DFT results

- HgCdS2 (#8), -1% [100] uniaxial strain: GLLB-SC hole mass (harmonic mean over directions) 0.273 m_e
- Na2HCl (#166), +3% isotropic strain within the (0001) plane: LDA energy relative to the unstrained cell 4.962 meV/atom, mean in-plane stress, positive in tension 1.470 GPa
- Li4Fe4As3Bi (#99), FM spin arrangement: AM05 energy of formation -0.25 eV per atom
- Sc3YLu2O9 (#156), -3% isotropic strain within the (0001) plane: PET-MAD-S 1.6 (machine-learned potential) volume 11.7 Å³ per atom
- VK2CS (#187): LDA volume 21.1 Å³ per atom
- gamma-TeO2 (P212121), +0.75% biaxial strain in the (001) plane: PBE longest distance from O to its first shell of neighbours 2.104 Å, strain normal to the (001) plane -0.338 %
- Ag2InAlO4 (P-1), P-1 order: SevenNet-l3i5 (machine-learned potential) volume 13.3 Å³ per atom
- La2PbSnO6 (R-3), -1% biaxial strain in the (0001) plane: HSE06 calculated smallest direct gap 4.125 eV
- WS2 (P21/c), -3% uniaxial strain along [001]: AM05 calculated band gap 0.00 eV [measured: WS2 (phase not stated): band gap = 1.35 eV (indirect, n-type)]
- Zn2CaP2 (#164), +0.75% isotropic strain within the (11-20) plane: PBEsol strain normal to the (11-20) plane -0.357 %
- Zn2MgS2Se (#156), -1.5% isotropic strain within the (0001) plane: PBE energy relative to the unstrained cell 4.060 meV/atom, mean in-plane stress, positive in tension -1.891 GPa
- Al2Zn3Pd3 (#25), under 12 GPa: PET-OMat-S (machine-learned potential) volume 13.6 Å³ per atom
- Ag3V (#221), -1% [111] uniaxial strain: PW91 net moment 0.87 μB per atom
- Ni3Si (#221): PBE mean Fermi velocity 1.603 10⁵ m/s
- Co4NbTi (#51), +2.4% isotropic strain within the (010) plane: PET-OMat-S (machine-learned potential) energy relative to the unstrained cell 15.07 meV/atom, mean in-plane stress, positive in tension 7.442 GPa
- Zr2SnPtSe8, sheet, +1.6% uniaxial strain along a shortest lattice vector, other dimensions held: LDA calculated smallest direct gap 0.353 eV